Task: estimate the r²SCAN result for ScGe<sub>2</sub> (space group Cmcm).
Answer: SC transition temperature (mu star = 0.10) 2.1 K and SC transition temperature (mu star = 0.16) 0.61 K

Q: What does r²SCAN give for LiCs<sub>2</sub>PO<sub>4</sub> (space group Cmc2<sub>1</sub>)?
A: The stiffness matrix element C<sub>44</sub> is 5.4 GPa, the stiffness matrix element C<sub>55</sub> is 16.7 GPa and the stiffness matrix element C<sub>66</sub> is 14.9 GPa.

Task: estimate the r2SCAN+rVV10 result for CuGdBaTe<sub>3</sub> (space group Cmcm).
Answer: enthalpy of formation -1.47 eV per atom

Q: What does r²SCAN give for junitoite (CaZn<sub>2</sub>Si<sub>2</sub>O<sub>7</sub>·H<sub>2</sub>O) (remark: signs depend on the cell's orientation)?
A: The piezoelectric strain coefficient d<sub>15</sub> is 10.4 pC/N, the piezoelectric strain coefficient d<sub>24</sub> is 0.8 pC/N, the piezoelectric strain coefficient d<sub>31</sub> is 2.0 pC/N, the piezoelectric strain coefficient d<sub>32</sub> is -2.8 pC/N and the piezoelectric strain coefficient d<sub>33</sub> is -1.0 pC/N.

Q: What does r²SCAN give for UCa<sub>3</sub>O<sub>6</sub> (space group R-3)?
A: The ω<sub>max</sub> is 733 cm^-1, the average phonon frequency is 314 cm^-1, the Debye temperature from the first moment of the phonon density of states is 602 K, the largest phonon DOS gap is 34 cm^-1, the ZPVE is 58.4 meV/atom and the specific heat c<sub>v</sub> at 298 K is 0.446 J/g·K.

Q: What does r²SCAN give for CaLa2ZrO6 (space group R-3) (remark: without LO-TO splitting)?
A: The maximum zone-center phonon frequency (no LO-TO splitting) is 673 cm^-1.

Task: estimate the r²SCAN result for CuZnS<sub>2</sub>O<sub>8</sub> (space group P2<sub>1</sub>/c) (at T = 600 K).
Answer: frequency at 50% cumulative lattice thermal conductivity for 100 nm grains 68 cm^-1 and frequency at 90% cumulative lattice thermal conductivity for 100 nm grains 279 cm^-1

Task: estimate the HSE06 with spin–orbit coupling result for hole-type charge carriers in NiHfSi (space group Pnma).
Answer: thermopower at 600 K for a doping level of 1e+18 cm⁻³ -34 uV/K, thermopower at 600 K for a doping level of 1e+19 cm⁻³ -33 uV/K, thermopower at 600 K for a doping level of 1e+20 cm⁻³ -18 uV/K and thermopower at 600 K for a doping level of 1e+21 cm⁻³ 49 uV/K

Q: What does r²SCAN give for NaSn2(PO4)3 (space group R-3)?
A: The highest polar LO phonon frequency is 1262 cm^-1.

Task: estimate the r2SCAN+rVV10 result for Lu<sub>2</sub>CAt<sub>2</sub> (space group P-3m1).
Answer: average vibrational frequency of the lutetium atoms 105 cm^-1, average vibrational frequency of the carbon atoms 373 cm^-1 and average vibrational frequency of the astatine atoms 78 cm^-1

Task: estimate the r2SCAN with spin–orbit coupling result for ordered Ba<sub>0.25</sub>Sr<sub>0.75</sub>BiO<sub>3</sub> (space group P1) (remark: The undoped crystal's own electrons and holes change the coefficient by 10 μV/K or more up to 10¹⁸ per cm³ at 600 K and up to 10¹⁹ at 900 K, and the second set's often at heavier doping and lower temperature too. Those values, of which some even have their sign reversed, hang on the gap, and on giving electrons and holes the same relaxation time. r2SCAN usually makes a gap too narrow. HSE06 gives these bands a gap of 0.96 eV).
Answer: relaxation-time-normalized electrical conductivity of the undoped crystal along its most conductive axis at 300 K 0.00010 ×10¹⁸ per Ω m s, relaxation-time-normalized electrical conductivity of the undoped crystal along its most conductive axis at 600 K 0.050 ×10¹⁸ per Ω m s, relaxation-time-normalized electrical conductivity of the undoped crystal along its most conductive axis at 900 K 0.51 ×10¹⁸ per Ω m s, undoped electrical conductivity over relaxation time along the second principal axis at 300 K 6.9e-05 ×10¹⁸ per Ω m s, undoped electrical conductivity over relaxation time along the second principal axis at 600 K 0.038 ×10¹⁸ per Ω m s and undoped electrical conductivity over relaxation time along the second principal axis at 900 K 0.41 ×10¹⁸ per Ω m s

Q: What does HSE06 give for electrons in DyIr₃B₂ (space group P6/mmm)?
A: The thermopower at 900 K for a doping level of 1e+18 cm⁻³ is -17 uV/K, the thermopower at 900 K for a doping level of 1e+19 cm⁻³ is -17 uV/K, the thermopower at 900 K for a doping level of 1e+20 cm⁻³ is -17 uV/K and the thermopower at 900 K for a doping level of 1e+21 cm⁻³ is -17 uV/K.

Q: What does r2SCAN with spin–orbit coupling give for holes in InTiSbO6 (space group P-31c) (remark: The holes are so heavy that they may hop rather than move in bands, which the calculation assumes)?
A: The thermopower at 600 K for a doping level of 1e+18 cm⁻³ is 875 uV/K, the thermopower at 600 K for a doping level of 1e+19 cm⁻³ is 676 uV/K, the thermopower at 600 K for a doping level of 1e+20 cm⁻³ is 478 uV/K and the thermopower at 600 K for a doping level of 1e+21 cm⁻³ is 279 uV/K.

Q: What does r²SCAN give for Sn<sub>2</sub>BaF<sub>6</sub> (space group C2/c) (remark: without LO-TO splitting)?
A: The maximum zone-center phonon frequency (no LO-TO splitting) is 456 cm^-1.

Q: What does r²SCAN give for PtCuTeO<sub>6</sub> (space group C2/c) (at T = 600 K)?
A: The size of cubic forces relative to harmonic forces in per cent for classical thermal motion is 19, the percent 4-phonon contribution to τ⁻¹ of heat-carrying phonons is 17 and the off-diagonal contribution to lattice thermal conductivity in percent is 9.

Q: What does r2SCAN with spin–orbit coupling give for hole-type charge carriers in TiAg<sub>2</sub>BaS<sub>4</sub> (space group I222) (remark: The undoped crystal's own electrons and holes change the coefficient by 10 μV/K or more up to 10¹⁸ per cm³ at 600 K and up to 10¹⁹ at 900 K, and the second set's often at heavier doping and lower temperature too. Those values hang on the gap, and on giving electrons and holes the same relaxation time. r2SCAN usually makes a gap too narrow. HSE06 gives these bands a gap of 1.25 eV)?
A: The thermopower at 600 K for a doping level of 1e+18 cm⁻³ is 451 uV/K, the thermopower at 600 K for a doping level of 1e+19 cm⁻³ is 272 uV/K and the thermopower at 600 K for a doping level of 1e+20 cm⁻³ is 109 uV/K.